Formula & Case & Method & Remark & Co-adsorption energy of both molecules before reaction (negative if bound) [eV] & Reaction energy (from the separated reactants to the separated products) [eV] & Reaction energy (from the separated reactants to the adsorbed products, before desorption) [eV] & Desorption energy of both gaseous products [eV] \\
\hline
a-SiO$_{2}$ with 4.1 OH/nm² & etch step (*O)3Si(OH) + HF(g) + H2O(g) → (*O)3SiF + H2O(g) + H2O(g) (HF replacing OH, with H2O as the proton's relay), initial d(Si–O) = 1.60, 1.63, 1.64, 1.64 Å at one Si site, 1.45 nm² supercell & ωB97M-V//r2SCAN+rVV10 & not checked against measurements; one patch of a glass that a learned potential made; one site of one small amorphous model; the surface is metastable, as it has a lower form & -1.22 & -0.32 & -1.21 & 0.89 \\